Computed values

Calculations on Sr2Cr2O7 [P-1] with r2SCAN+U yield a nearest neighbours (Cr–O) of 1.64 Å and a nearest neighbours (Sr–O) of 2.50 Å.
With r2SCAN, we obtain for Zr4PtN2 [Cmcm] a nearest neighbours (Zr–N) of 2.27 Å and a nearest neighbours (Zr–Pt) of 2.68 Å.
With r2SCAN, we obtain for Sr2CaReO6 [P21/c] a nearest neighbours (Re–O) of 1.89 Å, a nearest neighbours (Ca–O) of 2.27 Å and a nearest neighbours (Sr–O) of 2.51 Å.
With r2SCAN, we obtain for Ni5Ir2Zn [Fmm2] a nearest neighbours (Ni–Zn) of 2.52 Å, a nearest neighbours (Ni–Ir) of 2.53 Å and a nearest neighbours (Ni–Ni) of 2.53 Å.
With r2SCAN, we obtain for LaRhAsO [P4/nmm] a nearest neighbours (La–O) of 2.39 Å and a nearest neighbours (Rh–As) of 2.44 Å.
With r2SCAN, we obtain for TaNb2W3 [P4/mmm] a nearest neighbours (Nb–W) of 2.79 Å and a nearest neighbours (Ta–W) of 2.80 Å.
Calculations on Tl2YGaI6 [R3] with r2SCAN+rVV10 yield a nearest neighbours (Y–I) of 3.01 Å, a nearest neighbours (Ga–I) of 3.17 Å and a nearest neighbours (Tl–I) of 3.47 Å.
Calculations on LiNdSn [P63mc] with r2SCAN yield a nearest neighbours (Li–Sn) of 2.75 Å and a nearest neighbours (Li–Nd) of 3.21 Å.
Calculations on MnMoO3(SeO3)·H2O [P-1] with r2SCAN+U yield a nearest neighbours (H–O) of 0.98 Å, a nearest neighbours (Se–O) of 1.66 Å, a nearest neighbours (Mo–O) of 1.73 Å and a nearest neighbours (Mn–O) of 2.09 Å.
With r2SCAN, we obtain for Pd2MnSn [P4/mmm] a nearest neighbours (Pd–Mn) of 2.78 Å and a nearest neighbours (Pd–Sn) of 2.78 Å.
Calculations on VWRuPt [Pmmm] with r2SCAN yield a nearest neighbours (V–Pt) of 2.70 Å and a nearest neighbours (W–Ru) of 2.70 Å.
Calculations on Y3Au4Al2 [Amm2] with r2SCAN yield a nearest neighbours (Au–Al) of 2.62 Å, a nearest neighbours (Au–Au) of 2.96 Å and a nearest neighbours (Y–Au) of 2.96 Å.
Calculations on Ba2MgAl2 [C2/m] with r2SCAN yield a nearest neighbours (Al–Al) of 2.56 Å, a nearest neighbours (Mg–Al) of 2.95 Å, a nearest neighbours (Ba–Mg) of 3.49 Å and a nearest neighbours (Ba–Al) of 3.53 Å.
Calculations on Zr2TiZn [P4/mmm] with r2SCAN yield a nearest neighbours (Zr–Ti) of 2.99 Å and a nearest neighbours (Zr–Zn) of 2.99 Å.
Calculations on Y2Ni3Si [R-3m] with r2SCAN yield a nearest neighbours (Ni–Si) of 2.49 Å and a nearest neighbours (Y–Ni) of 2.92 Å.
Calculations on Ca2MgSn [P4/mmm] with r2SCAN yield a nearest neighbours (Ca–Mg) of 3.35 Å and a nearest neighbours (Ca–Sn) of 3.35 Å.
Calculations on Y4MnGa12 [Im-3m] with r2SCAN yield a nearest neighbours (Mn–Ga) of 2.51 Å, a nearest neighbours (Ga–Ga) of 2.79 Å and a nearest neighbours (Y–Ga) of 3.03 Å.
With r2SCAN, we obtain for BaZnPuO5 [C2/c] a nearest neighbours (Zn–O) of 1.95 Å, a nearest neighbours (Pu–O) of 2.01 Å and a nearest neighbours (Ba–O) of 2.61 Å.
With r2SCAN+U, we obtain for AgNiPtO4 [Imma] a nearest neighbours (Ni–O) of 1.97 Å, a nearest neighbours (Pt–O) of 2.01 Å and a nearest neighbours (Ag–O) of 2.18 Å.
Calculations on Tl2SiSeS2 [P-1] with r2SCAN+rVV10 yield a nearest neighbours (Si–S) of 2.08 Å, a nearest neighbours (Si–Se) of 2.23 Å and a nearest neighbours (Tl–S) of 2.99 Å.
With r2SCAN, we obtain for Ca7In2Ga [C2/c] a nearest neighbours (Ca–Ga) of 3.13 Å and a nearest neighbours (Ca–In) of 3.25 Å.
Calculations on LaPd5Sn2 [Immm] with r2SCAN yield a nearest neighbours (Pd–Sn) of 2.60 Å and a nearest neighbours (La–Pd) of 3.30 Å.
With r2SCAN, we obtain for Ti2CAs [R3m] a nearest neighbours (Ti–C) of 2.14 Å and a nearest neighbours (Ti–As) of 2.63 Å.
Calculations on Mo3Te4S2 [P3m1] with r2SCAN+rVV10 yield a nearest neighbours (Mo–S) of 2.47 Å and a nearest neighbours (Mo–Te) of 2.70 Å.
With r2SCAN, we obtain for Sc2NTe [R-3m] a nearest neighbours (Sc–N) of 2.33 Å and a nearest neighbours (Sc–Te) of 2.92 Å.
With r2SCAN, we obtain for Ra2YbRuO6 [Fm-3m] a nearest neighbours (Ru–O) of 1.97 Å, a nearest neighbours (Yb–O) of 2.22 Å and a nearest neighbours (Ra–O) of 2.97 Å.
With r2SCAN, we obtain for Ca2NpO5 [Cmcm] a nearest neighbours (Np–O) of 1.97 Å and a nearest neighbours (Ca–O) of 2.27 Å.
Calculations on mercury(II) amidochloride [Pmma] with r2SCAN+rVV10 yield a nearest neighbours (N–H) of 1.03 Å, a nearest neighbours (Hg–N) of 2.08 Å and a nearest neighbours (H–Cl) of 2.29 Å.
With r2SCAN, we obtain for Lu15ZrO24 [C2] a nearest neighbours (Zr–O) of 2.09 Å and a nearest neighbours (Lu–O) of 2.18 Å.
With r2SCAN, we obtain for NaV3O6(SO4)2 [R32] a nearest neighbours (S–O) of 1.42 Å, a nearest neighbours (V–O) of 1.64 Å and a nearest neighbours (Na–O) of 2.82 Å.
Calculations on KSrPSe4 [P21/m] with r2SCAN+rVV10 yield a nearest neighbours (P–Se) of 2.20 Å, a nearest neighbours (Sr–Se) of 3.10 Å and a nearest neighbours (K–Se) of 3.35 Å.
Calculations on La2NiPt4Sn3 [P-4m2] with r2SCAN yield a nearest neighbours (Pt–Sn) of 2.60 Å, a nearest neighbours (Ni–Pt) of 2.62 Å and a nearest neighbours (La–Pt) of 3.38 Å.